Simulation summary

DFT-r2SCAN gives CuFe3Ti4 (P4/mmm, tetragonal) an absorptive part of the interband relative permittivity at 3 eV of 20 and an absorptive part of the interband relative permittivity at 5 eV of 11.